DFT results

DFT (r2SCAN) gives Mg1 S3 Se2 Zn4 (space group R3m) an effective mass of electrons of 0.19 m_e.
hybrid DFT (HSE06) gives Bi3 Ir4 P4 Sb1 (space group P1) an effective mass of electrons of 0.37 m_e.
r²SCAN+D3(BJ)-ATM predicts that Cd1 Sn1 Te4 Zn2 (space group I-4) has an effective mass of electrons of 0.22 m_e.
rVV10 predicts that B1 Na1 O2 (space group C2/c) has an effective mass of electrons of 0.56 m_e.
DFT (PBEsol) gives Ti2N2O (space group I4/mmm) (remark: doubtful) an effective mass of electrons of 0.24 m_e.
DFT (PBEsol) gives Rb3ScAl2Sb3H3 (space group R3) an effective mass of electrons of 0.67 m_e.
DFT (LDA) predicts that K1 Rb1 Te1 (space group F-43m) has an effective mass of electrons of 0.28 m_e.
DFT (r2SCAN) predicts that Al1 Mg2 O8 Sc3 (space group R-3m) has an effective mass of electrons of 1.05 m_e.
r²SCAN+rVV10 gives Ag2 Bi2 Na3 Rb1 (space group Pm) an effective mass of electrons of 0.16 m_e.
rVV10 predicts that Sb3 Sc1 Se4 Te2 (space group Pm) (remark: doubtful) has an effective mass of electrons of 0.17 m_e.
DFT (r2SCAN) gives Ge1 N8 Si3 Zn4 (space group P1) an effective mass of electrons of 0.30 m_e.
DFT (LDA) predicts that Mg1 Se2 Sr1 (space group R3m) (remark: doubtful) has an effective mass of electrons of 0.79 m_e.
DFT (LDA) predicts that O6 Sb1 Sc1 Sr2 (space group I4/m) has an effective mass of electrons of 0.60 m_e.
optB88-vdW predicts that Br1 Li2 N3 (space group P4/mbm) (remark: doubtful) has an effective mass of electrons of 0.70 m_e.
DFT (PBEsol) gives Ge1 Li2 Pb1 Se4 (space group I-42m) an effective mass of electrons of 0.32 m_e.
hybrid DFT (HSE06) gives K1 Na3 O2 (space group P-4m2) an effective mass of electrons of 0.38 m_e.